Au2Al3 (P-3m1) was studied in DFT (r2SCAN), where its theoretical density equals 8.941 g/cm^3, its mean nearest-neighbour (NN) spacing equals 2.578 angstrom, its cell length a equals 4.282 angstrom, its unit-cell parameter c equals 5.554 angstrom and its ⟨d⟩ from the Au site to its 11 NNs equals 2.872 angstrom.
Within DFT (PBEsol), WPtBaO6 (No. 149) is found to have a theoretical minimum direct band gap of 1.778 eV.
Pb5HgSe3Te3 (P3m1) was studied in PET-MAD-S 1.6 (machine-learned potential), where its volume equals 31.3 Å3/atom.
Within DFT (PBEsol), Pt3Ta5 (No. 65) (remark: without LO-TO splitting) is found to have an ω_max(Γ) of 195 1/cm.